First-principles data

compound	case	functional	remark	total mass-weighted distortion ΔQ (-1/-2) [amu^½ Å]	maximum displacement of any atom between the q = -1 and q = -2 geometries [Å]
4H-silicon carbide	Mg_Si-Be_Si pair, hexagonal–hexagonal Si site pair, spin magnetic moment 1 μB at charge -1 and 0 μB at charge -2, in a higher-lying local minimum at charge -2	DFT-r2SCAN	the spin is unsure	0.65	0.06